First-principles data

r²SCAN run on La2PtAu3 intermetallic in Pmm2, no. 25 finished: reflectivity at 450 nm = 43 %, reflectivity at 550 nm = 35 %, reflectivity at 633 nm = 46 %, reflectivity at 650 nm = 48 %
r²SCAN run on CoIrZnAl in F-43m finished: reflectivity at 450 nm = 51 %, reflectivity at 550 nm = 63 %, reflectivity at 633 nm = 63 %, reflectivity at 650 nm = 63 %
r²SCAN run on BiP2S3Y6 in C2/m, no. 12 finished: reflectivity at 450 nm = 28 %, reflectivity at 550 nm = 22 %, reflectivity at 633 nm = 18 %, reflectivity at 650 nm = 17 %
r²SCAN run on La2Zn2Ge3 in Cmcm finished: reflectivity at 450 nm = 51 %, reflectivity at 550 nm = 53 %, reflectivity at 633 nm = 52 %, reflectivity at 650 nm = 52 %
r²SCAN run on calcium copper phosphide (CaCuP) in I41md, no. 109 finished: reflectivity at 450 nm = 40 %, reflectivity at 550 nm = 46 %, reflectivity at 633 nm = 46 %, reflectivity at 650 nm = 46 %
r²SCAN run on Zr5Ir2 intermetallic in C2/c, no. 15 finished: reflectivity at 450 nm = 46 %, reflectivity at 550 nm = 53 %, reflectivity at 633 nm = 56 %, reflectivity at 650 nm = 56 %
r²SCAN run on Zr3Pd2CuAl3 intermetallic in P-62m, no. 189 finished: reflectivity at 450 nm = 54 %, reflectivity at 550 nm = 58 %, reflectivity at 633 nm = 58 %, reflectivity at 650 nm = 59 %
r²SCAN run on Sc6Sb2Te3Se in C2/m finished: reflectivity at 450 nm = 32 %, reflectivity at 550 nm = 32 %, reflectivity at 633 nm = 31 %, reflectivity at 650 nm = 32 %
r²SCAN run on barium indium zirconium oxide (Ba2InZrO6) in Fm-3m, no. 225 finished: reflectivity at 450 nm = 8 %, reflectivity at 550 nm = 4 %, reflectivity at 633 nm = 4 %, reflectivity at 650 nm = 3 %
r²SCAN run on Ba4NiGa3 intermetallic in Pmm2, no. 25 finished: reflectivity at 450 nm = 48 %, reflectivity at 550 nm = 47 %, reflectivity at 633 nm = 46 %, reflectivity at 650 nm = 46 %
r²SCAN run on ordered Hf0.5Zr0.5Ni in Amm2, no. 38 finished: reflectivity at 450 nm = 49 %, reflectivity at 550 nm = 53 %, reflectivity at 633 nm = 55 %, reflectivity at 650 nm = 55 %
r²SCAN run on NiRh intermetallic in C2/m, no. 12 finished: reflectivity at 450 nm = 71 %, reflectivity at 550 nm = 71 %, reflectivity at 633 nm = 73 %, reflectivity at 650 nm = 73 %